{"compound": "niobium molybdenum nitride (NbMo₃N)", "space_group": "P4/nmm, tetragonal", "system": "spin-orbit: if heavy", "method": "r2SCAN", "r2SCAN resistivity of a square wire of width 8 nm at 300 K, including any spin-orbit correction [micro-ohm cm]": 27.3}
{"compound": "thiospinel CoRh2S4", "space_group": "Fd-3m", "system": "(331) surface", "method": "r2SCAN+rVV10", "specific surface energy [J m⁻²]": 1.40}
{"compound": "hafnium aluminum carbide (Hf₃Al₃C)", "space_group": "Fd3̄m, cubic", "method": "r2SCAN, intrinsic part, bands filled at 300 K", "SHC for spin along the spin-current direction (r2SCAN) [ħ/e S/cm]": 0, "spin Hall conductivity (r2SCAN) [ħ/e S/cm]": -842}
{"compound": "Au₃AsS₃", "space_group": "P4̄3m, cubic", "method": "r2SCAN+rVV10", "heat of formation [eV/atom]": -0.03}
{"compound": "Co2Sn5", "space_group": "C2/c", "method": "r2SCAN", "heat of formation [eV/atom]": 0.18}
{"compound": "SbNOF₈", "space_group": "P1, triclinic", "method": "r2SCAN", "heat of formation [eV/atom]": -1.59}
{"compound": "intermetallic YbCuZn₂", "space_group": "Cmcm, orthorhombic", "method": "r2SCAN", "modulus of rigidity [GPa]": 29, "Young's modulus [GPa]": 76}
{"compound": "(213)-oriented ordered MgSn₀.₅Ge₀.₅Sb₂ surface", "space_group": "I4̄, tetragonal", "method": "r2SCAN", "remark": "may be polar", "specific surface energy [J m⁻²]": 0.58}